Simulation summary

At the DD-PBE0 on HSE06 geometries level, Mg on Al's site next to Mg on Al's site in wurtzite AlN (space group P63mc) (charge +1, spin 3/2, about C1 symmetry, nucleus: N with 3 Al at 1.90 to 1.93 Å and 1 Mg at 2.12 Å, 3.27 Å from the atom with the most spin) shows an isotropic ¹⁴N hyperfine coupling a of 4.91 MHz, an axial ¹⁴N hyperfine coupling b (A∥ = a + 2b) of 9.64 MHz, a quadrupole coupling eQVzz/h of ¹⁴N of 4.81 MHz and a net spin on the atom (in its Voronoi cell) of 0.610 electrons.